{"formula": "Y3ScS6", "sg": "R-3", "xc": "r²SCAN", "rms displacement along one axis at 0 K (Y) [Å]": 0.041, "rms displacement along one axis at 0 K (Sc) [Å]": 0.047, "rms displacement along one axis at 0 K (S) [Å]": 0.053}